Crystal  Case  Functional  Remark  ¹⁷O quadrupolar coupling constant C_Q [MHz]  Electric field gradient asymmetry parameter
amorphous InGaZnO$_4$  O atom (bonded to 1 In, 2 Ga and 1 Zn; 2.90 Å from the defect) at an O vacancy holding two H (charge +2; as one H on metal and a hydroxyl; the missing O was bonded to 2 In, 1 Ga and 1 Zn; nearest metals In at 2.0 Å, Zn at 2.1 Å, Ga at 2.3 Å, In at 2.8 Å and Zn at 3.2 Å)  r²SCAN  such values missed their lab check; a learned potential made the glass  -2.63  0.89